Calculated properties

Q: What does HSE06 give for the V$_\text{O}$–C$_\text{Al}$ pair in α-aluminum oxide (R$\bar{3}$c) (charge 0, spin 1/2, about C1 symmetry, nucleus: O with 4 Al at 1.80 to 2.03 Å, 2.41 Å from the atom with the most spin) (remark: this charge is never the stable one)?
A: The ¹⁷O principal hyperfine coupling constant (smallest in magnitude) is -9.68 MHz, the ¹⁷O principal hyperfine coupling constant (middle by magnitude) is -10.0 MHz, the ¹⁷O A-tensor eigenvalue of largest magnitude is -29.2 MHz and the core contribution to the ¹⁷O Fermi contact term is 4.85 MHz.